monoclinic YScIn2N4 (P2/m), neutral V_In defect (site 1 of 2), 32-atom cell, from the pure elements / MACE-MPA-0 (machine-learned potential) / formation enthalpy 1.69 eV
Li2AgI3 (Cmc21) / GGA-PBEsol / static εr 5.4
rhombohedral SnZnSSe (R3m), two-dimensional crystal, 3 layers / LDA / theoretical VBM–CBM gap 0.92 eV
monoclinic Au7Sb3 (C2/m), Bi_Sb defect (10-fold site), 16.7% Bi / r²SCAN-L / near-Fermi-level density of states (DOS, window half-width ≈ 0.4 eV) 0.359 states/eV per atom
monoclinic Pd8AuZn2 (C2/m), (001) face, 17.8 Å film / GGA-PBEsol / E_surf 1.88 J m⁻²
rhombohedral SrTl2O2 (R-3m), two-dimensional crystal, 2 layers / vdW-DF3-opt2 / EA 3.30 eV
monoclinic PVS4 (C2/m), two-dimensional crystal, 1 layer / r²SCAN+D3(BJ) (remark: doubtful) / E_vac − E_VBM 5.77 eV
tetragonal In2GaAlTe4 (I-42m) / HISS / electron band mass 0.47 m_0